Compound	Symmetry	lab value	Method	Computed VBM–CBM gap [eV]
rhombohedral intermetallic Ag6Zn7	R-3m	-	r²SCAN	0.00
wurtzite-stannite CdCu2GeS4	Pmn21	band gap 2.05 eV (orthorhombic)	DD-RSH-CAM with spin-orbit coupling	2.25